Simulation summary

| formula | symmetry | measured | method | remark | result |
|---|---|---|---|---|---|
| EuAtCl | Pnma | - | hybrid DFT (HSE06) | - | computed least direct gap 3.19 eV |
| cubic lanthanum manganite | - | LaMnO3 (Pnma): ordered moment 3.7 μB (for Mn) | r2SCAN+U | - | site moments (Mn) 3.43 μB |
| Rb<sub>2</sub>PbS<sub>2</sub> | P2<sub>1</sub>/c | - | r2SCAN+rVV10 | - | hole mass (at 4° from c) 2.1 m_e; hole mass (along b) 2.5 m_e; hole mass (at 4° from the normal to the bc plane) 3.2 m_e |
| Zr<sub>3</sub>Fe<sub>4</sub>Ge<sub>2</sub> | P-62m | - | DFT (r2SCAN) | - | electrons per atom (filled shells, Ge 4p) 3.2; band centre from the Fermi level (filled shells, Ge 4p) -3.06 eV |
| chromium phosphide | P-6m2 | - | DFT (r2SCAN) | - | mean interband ε2 from 800 to 2500 nm 9.6 |
| Zr<sub>5</sub>Ga<sub>2</sub>Bi | I4/mcm | - | DFT (r2SCAN) | metallic, and in good metals electrons carry most of the heat | bulk over shear modulus 1.83; longitudinal sound speed 5.00 km/s; transverse sound speed 2.81 km/s; mean sound speed 3.13 km/s; Debye temperature 336 K; minimum lattice thermal conductivity 0.77 W/(m K) |
| Ta4SiB | P4/mcc | - | DFT (r2SCAN) | - | field gradient Vzz (B) 1.19 ×10²¹ V/m²; field gradient's asymmetry (B) 0.00; quadrupole coupling size (B) 1.16 MHz; highest NQR line (B) 0.582 MHz |
| CrNb2Te4 | C2/m | - | DFT (r2SCAN) | - | energy of formation -0.51 eV per atom |
| PdAu<sub>7</sub> | Fm-3m | - | DFT (r2SCAN) | - | states at Fermi level with spin-orbit coupling 0.30 per eV per atom |
| Li<sub>4</sub>Sc<sub>3</sub>PaS<sub>8</sub> | R-3m | - | DFT (r2SCAN) | - | states at Fermi level with spin-orbit coupling 0.40 per eV per atom |
| Sc3MoB7 | Cmcm | - | DFT (r2SCAN) | - | absorption of a small sphere in water (400 to 700 nm) 13 μm²/μm³; absorption of a small sphere in water (700 to 1350 nm) 5.9 μm²/μm³ |
| YPtP | P6<sub>3</sub>/mmc | - | DFT (r2SCAN) | - | computed band gap with spin-orbit coupling 0.00 eV |
| Mg<sub>2</sub>Au<sub>4</sub>ZnGe | R-3m | - | DFT (r2SCAN) | - | volume 17.1 Å³ per atom |
| Al<sub>4</sub>Cr<sub>2</sub>O<sub>9</sub> | P-3c1 | - | r2SCAN+U shifted to the HSE06 gap | - | refractive index at 589 nm (across c) 1.92; refractive index at 589 nm (along c) 1.91 |
| Ca6Zn2Sn | Immm | - | DFT (r2SCAN) | - | electrons per atom (filled shells, Zn 3d) 10; band centre from the Fermi level (filled shells, Zn 3d) -7.28 eV; electrons per atom (filled shells, Sn 5s) 1.8; band centre from the Fermi level (filled shells, Sn 5s) -7.00 eV; electrons per atom (filled shells, Sn 5p) 4.4; band centre from the Fermi level (filled shells, Sn 5p) -1.58 eV |
| K<sub>2</sub>AgRhCl<sub>6</sub> | P-3m1 | - | r2SCAN+rVV10 | - | volume 26.2 Å³ per atom |